DFT results

Task: estimate the hybrid DFT (HSE06) result for the Li_Pd defect (next to 7 Mg, 6 Pd and 1 Sn) in Mg5Pd6Sn in P2/m, #10 (1-in-12 replacement) (remark: doubtful: it includes the strain energy of another functional's geometry).
Answer: substitutional energy 1.15 eV

Task: estimate the hybrid DFT (HSE06) result for a film with its surfaces parallel to the (010) planes of Ti4Fe2As3 (film thickness ca. 11 Å, Miller–Bravais indices {10-10} in the hexagonal parent, Zr substitution at the outermost Ti positions).
Answer: theoretical band gap 0.00 eV

Q: What does hybrid DFT (HSE06) give for Sc4Ni3Sn in C2/m, #12?
A: The DOS near EF (about ±0.4 eV) is 0.503 states/eV per atom.

Q: What does r2SCAN+rVV10+SOC give for the (11-20) face of Sc2SbS in R-3m, #166 (9.5 Å thin film)?
A: The DOS near EF (about ±0.2 eV) is 0.460 states/eV per atom.